{"formula": "orthorhombic CuAu5", "sg": "Amm2, orthorhombic", "case": "(010) surface plane, 7.1-Å-thick slab", "xc": "DFT (PBEsol)", "electronic DOS in a window of about ±0.2 eV centered on the Fermi energy [states/eV per atom]": 0.337}
{"formula": "triclinic TiLi2K2S4", "sg": "P1, triclinic", "xc": "DFT (LDA)", "formation energy [eV atom⁻¹]": -1.4}
{"formula": "La2Rh3Ge", "sg": "P63/mmc", "xc": "DFT (r2SCAN)", "lattice parameter along the a axis [Å]": 5.680, "c-axis lattice parameter [Å]": 8.167, "ρ_calc [g/cc]": 9.593, "average nearest-neighbor distance [Å]": 2.756, "minimum distance between any two atoms [Å]": 2.616}
{"formula": "hexagonal HgP2", "sg": "P6_3/mmc, hexagonal", "case": "(11-20) surface plane, 9.9-Å-thick slab", "xc": "hybrid DFT (HSE06)", "theoretical electronic band gap [eV]": 0.0}
{"formula": "tetragonal Al2ZnPtY", "sg": "I4mm, tetragonal", "case": "(100) surface plane, 8.2-Å-thick slab", "xc": "DFT (PBEsol)", "surface formation energy [J/m2]": 1.5}
{"formula": "trigonal PtTiSe3Te", "sg": "P3m1, trigonal", "case": "In dopant on a Pt site, 1 of 4 replaced", "xc": "DFT (r2SCAN)", "electronic DOS in a window of about ±0.4 eV centered on the Fermi energy [states/eV per atom]": 0.448}
{"formula": "cubic SnFeNbLi", "sg": "F-43m, cubic", "case": "(110) surface plane, 8.6-Å-thick slab", "xc": "DFT (r2SCAN)", "theoretical electronic band gap [eV]": 0.0}
{"formula": "tetragonal indium bismuthide", "sg": "P4/nmm, tetragonal", "case": "Si dopant on a Bi site, 6.25% Si-doped", "xc": "DFT (r2SCAN)", "remark": "doubtful: it relaxed to a cell whose proportions differ from the given one's by over 8%", "electronic DOS in a window of about ±0.4 eV centered on the Fermi energy [states/eV per atom]": 0.318}
{"formula": "tetragonal indium arsenate", "sg": "I4_1/amd, tetragonal", "xc": "DFT (PBEsol)", "formation energy [eV atom⁻¹]": -1.4, "expt.": "InAsO4 (phase not stated): formation enthalpy = -233.8 kcal/mol (298 K)"}
{"formula": "orthorhombic TiSi3O8", "sg": "Pmmm, orthorhombic", "case": "neutral vacant Si site (site 1 of 3), pure-element reservoirs, 36-atom supercell", "xc": "TPSS", "remark": "doubtful: it includes the strain energy of another functional's geometry", "E_f [eV]": 13.9}
{"formula": "Sn2ZrSe6", "case": "two-dimensional (2D) nanosheet", "xc": "DFT (LDA)", "EA [eV]": 6.1}
{"formula": "rhombohedral SnPbSe2", "sg": "R-3m, rhombohedral", "case": "(11-20) surface plane, 8.5-Å-thick slab", "xc": "HISS", "EA [eV]": 3.5}